DFT results

Q: What does PBEsol on r2SCAN geometries give for an excess Mo atom in non-crystalline La2Si2O7 (charge +4, mean over cells) (remark: not checked against measurements; a learned potential made the glass; a saddle is unconfirmed; a lower path may be missing)?
A: The barrier to diffuse 10 Å from its lowest-energy site is 5.49 eV.

Task: estimate the r²SCAN result for an extra Fe atom in organosilicate glass (SiCOH) with one methyl group to each Si (charge +1, mean over cells) (remark: not checked against measurements; the glass is a bond-switching model).
Answer: barrier to diffuse 10 Å from its lowest-energy site 0.97 eV

Task: estimate the DD-PBE0 on r2SCAN geometries result for an extra Rh atom in amorphous SnO2 (charge +3, mean over cells) (remark: not checked against measurements; a learned potential made the glass; charge or spin leaves the guest in some cells; an electronic state is unsure).
Answer: barrier to diffuse 10 Å from its lowest-energy site 4.21 eV

Task: estimate the r²SCAN result for an excess Co atom in non-crystalline Nb2O5 (charge 0, mean over cells) (remark: not checked against measurements; a learned potential made the glass; charge or spin leaves the guest in some cells; an electronic state is unsure).
Answer: barrier to diffuse 10 Å from its lowest-energy site 1.01 eV

Q: What does HSE06 on r2SCAN geometries give for an extra Ir atom in amorphous SiOₓ with x = 1.5 (charge +1, mean over cells) (remark: not checked against measurements; the glass is a bond-switching model; an electronic state is unsure; a lower path may be missing)?
A: The barrier to diffuse 10 Å from its lowest-energy site is 4.75 eV.

Q: What does HSE06 on r2SCAN geometries give for a single Mo interstitial in amorphous SiOₓ, x = 1.75 (charge +1, mean over cells) (remark: not checked against measurements; the glass is a bond-switching model)?
A: The barrier to diffuse 10 Å from its lowest-energy site is 1.04 eV.

Q: What does r2SCAN+rVV10 on r2SCAN geometries give for an extra Ir atom in amorphous Na2Si2O5 (charge +2, mean over cells) (remark: not checked against measurements; a learned potential made the glass; a lower path may be missing)?
A: The barrier to diffuse 10 Å from its lowest-energy site is 3.23 eV.

Task: estimate the DD-PBE0 on r2SCAN geometries result for an extra Ir atom in amorphous La2Si2O7 (charge 0, mean over cells) (remark: not checked against measurements; a learned potential made the glass).
Answer: barrier to diffuse 10 Å from its lowest-energy site 2.48 eV